DFT results

Crystal & Symmetry & Theory & ΔE$_{f}$ [eV per atom] \\
\hline
C17H13F4NO & P-1 & r²SCAN+rVV10 & -0.33 \\
La$_{5}$GeSi$_{2}$ & I4/mcm, tetragonal & r²SCAN & -0.73 \\
Sc$_{2}$Ni$_{2}$Sn & P4/mbm, tetragonal & r²SCAN & -0.59 \\
Pt3Rh2Se10 & P-3m1 & r²SCAN+rVV10 & -0.45 \\
Rh$_{3}$PtSn$_{2}$ & Pmc2$_{1}$, orthorhombic & r²SCAN & -0.39 \\
Tl$_{2}$PbTa$_{2}$O$_{7}$ & I4/mmm, tetragonal & r²SCAN & -2.26 \\
Zn$_{6}$Ga$_{8}$Al & P$\bar{3}$1m, trigonal & r²SCAN & 0.13 \\
YMoRu & Imma, orthorhombic & r²SCAN & -0.15 \\
CuMnPdO4 & Imma & r²SCAN+U & -1.14 \\
La2NiCu3Ge4 & P-4m2 & r²SCAN & -0.58 \\
Zr$_{4}$Fe$_{2}$Al$_{5}$ & P2/m, monoclinic & r²SCAN & -0.32 \\
Rb$_{2}$PuF$_{7}$ & C2/c, monoclinic & r²SCAN & -3.34 \\
Cs3InP2 & P-1 & r²SCAN+rVV10 & -0.54 \\
Y$_{5}$Pd$_{2}$Te & I4/mcm, tetragonal & r²SCAN & -0.85 \\
NbCoSi & Pnma, orthorhombic & r²SCAN & -0.69 \\
BaCr2PaO8 & P-1 & r²SCAN+U & -2.71 \\